First-principles data

monoclinic TaNb₃N₄ (tantalum niobium nitride) (space group Pm), +0.5% [010] uniaxial strain / GGA-PBE (remark: doubtful: the cell may not be fully relaxed) / distance from tantalum to the closest atom in its first coordination shell: 2.098 Å / longest Ta bond length in the first coordination shell: 2.129 Å